Simulation summary

Q: What does r2SCAN-L give for rock-salt CaO (Fm3̄m) (+5.4% shear strain between [110] and [001])?
A: The strain energy per atom is 9.940 meV/atom and the shear component of the stress tensor is 4.275 GPa.

Task: estimate the DFT (LDA) result for Sb2 Se2 Te1 (R3m) (-3% uniaxial strain along [0001]).
Answer: strain energy per atom 3.445 meV/atom and uniaxial stress σ (positive in tension) -1.382 GPa

Q: What does DFT-PBEsol give for ordered Hf₀.₅Zr₀.₅O₂ (Pc) (-1% biaxial strain in the (001) plane)?
A: The strain energy per atom is 2.856 meV/atom and the ⟨σ∥⟩ (tension positive) is -4.107 GPa.

Task: estimate the DFT-r2SCAN result for Al1 In1 N4 Sc2 (R3̄m) (+0.75% biaxial strain in the (0001) plane).
Answer: strain energy per atom 1.770 meV/atom and ⟨σ∥⟩ (tension positive) 3.731 GPa

Task: estimate the BLYP result for Hg1 Se2 Te2 Zn3 (P3m1) (+3% uniaxial strain along [11-20], other dimensions held).
Answer: strain energy per atom 4.220 meV/atom and uniaxial stress σ (positive in tension) 1.569 GPa

Task: estimate the DFT-r2SCAN result for Ga2 Se2 Te1 (I4₁md) (+0.5% uniaxial strain along [001]).
Answer: strain energy per atom 0.093 meV/atom and uniaxial stress σ (positive in tension) 0.202 GPa

Q: What does PET-OMAD-S (machine-learned potential) give for Cu2 In1 Pd2 Sn1 (I4mm) (+0.8% biaxial strain in the (110) plane)?
A: The strain energy per atom is 1.367 meV/atom and the ⟨σ∥⟩ (tension positive) is 1.585 GPa.

Q: What does MACE-MPA-0 (machine-learned potential) give for Be1 Cd1 S4 Zn2 (P3m1) (+2.25% shear strain between [1-100] and [0001])?
A: The strain energy per atom is 0.747 meV/atom and the shear component of the stress tensor is 0.523 GPa.

Task: estimate the PET-OMat-S+D3(BJ) (machine-learned potential) result for Pt1 S1 Se1 (C2/m) (+2.4% biaxial strain in the (100) plane).
Answer: strain energy per atom 13.45 meV/atom and ⟨σ∥⟩ (tension positive) 4.212 GPa

Q: What does DFT-r2SCAN give for Al1 Lu1 Mg1 O4 (Imma) (+2% uniaxial strain along [010], other dimensions held)?
A: The strain energy per atom is 3.692 meV/atom and the uniaxial stress σ (positive in tension) is 5.034 GPa.

Q: What does HSE06+D3(BJ) give for Ag1 Au1 S2 (C2/m) (+1% uniaxial strain along [100])?
A: The strain energy per atom is 0.173 meV/atom and the uniaxial stress σ (positive in tension) is 0.282 GPa.

Task: estimate the AM05 result for Cd3 Mg1 S3 Se1 (P3m1) (-2.4% biaxial strain in the (0001) plane).
Answer: strain energy per atom 8.700 meV/atom and ⟨σ∥⟩ (tension positive) -2.273 GPa

Task: estimate the Tersoff (force field) result for alpha-GaN (+3% biaxial strain in the (11-20) plane, other dimensions held).
Answer: strain energy per atom 28.87 meV/atom and ⟨σ∥⟩ (tension positive) 12.69 GPa

Task: estimate the r2SCAN+D3(BJ) result for Bi2 Cl2 S1 Te1 (P3m1) (+2% uniaxial strain along [0001], other dimensions held).
Answer: strain energy per atom 0.790 meV/atom and uniaxial stress σ (positive in tension) 0.399 GPa

Task: estimate the DFT-PBEsol result for B1 ZnO (-1% uniaxial strain along [111]).
Answer: strain energy per atom 0.700 meV/atom and uniaxial stress σ (positive in tension) -2.147 GPa

Q: What does SG4 give for BaMg2Cu2 (I4/mmm) (-1.5% uniaxial strain along [001]) (remark: doubtful)?
A: The strain energy per atom is 0.716 meV/atom.